First-principles data

According to DFT-HSE06, the (100) facet of tetragonal ZrNbN in P4/nmm (8.2 Å film) (remark: doubtful: it includes the strain energy of another functional's geometry) has a surface formation energy of 2.4 J/m2.
At the BEEF-vdW level, a Hf substitutional on Ti (Hf(Ti)) in hexagonal ScTiNi in P-62m (1 in 9) (remark: doubtful: it includes the strain energy of another functional's geometry) shows a ΔE_sub of 0.1 eV.
At the DFT-HSE06 level, the (001) surface of CaPdAs2 in Cmcm (9.3 Å film) shows a calculated band gap E_g of 0.0 eV.
At the optB86b-vdW level, a Te substitutional on In (Te(In)) in trigonal InSb in P3m1 (1 in 18) (remark: doubtful) shows a total magnetic moment per cell of 0.312 μ_B and a largest local magnetic moment (spin contribution) of 0.050 μ_B.
At the DFT-PBEsol level, tetragonal Sc4AsPSb2 in P4/mmm shows a density of states N(E) averaged over approximately E_F ± 0.4 eV of 0.170 states/eV per atom and a mixing enthalpy with respect to P4/mmm Sc2AsSb and P4/mmm Sc2PSb of 1.933 meV atom⁻¹.
According to DFT-r2SCAN, MnFe5Ge3 in P-31m has a density of states N(E) averaged over approximately E_F ± 0.4 eV of 0.661 states/eV per atom, a spin polarization near the Fermi level of -45.16 % and a largest local magnetic moment (spin contribution) of 3.374 μ_B.
According to vdW-DF-cx, monoclinic La2Ir2Pt4Zn in C2/m (remark: doubtful: it includes the strain energy of another functional's geometry) has a heat of formation of -0.6 eV atom⁻¹.
According to PBEsol+DMFT, the (10-10) facet of hexagonal La2Rh3Ge in P63/mmc (9.7 Å film) has a calculated band gap E_g of 0.0 eV.
At the PET-MAD-S 1.6 (machine-learned potential) level, Mg2Y3 in P4/mmm shows a heat of formation of -0.1 eV atom⁻¹.
According to DFT-r2SCAN, the (11-20) facet of hexagonal RuNi2Cu in P-6m2 (3.8 Å film) (remark: doubtful) has a vacuum work function of 4.3 eV.
According to PET-OMat-S (machine-learned potential), a neutral In-on-Al antisite defect (In(Al)) (site 1 of 2) in triclinic InGa5Al2Sb8 in P1 (32-atom cell, from the pure elements) has an E_f of 0.2 eV.
At the PET-OMat-S (machine-learned potential) level, monoclinic SrYAuSe3 in P21/m shows a B_0 of 43 GPa.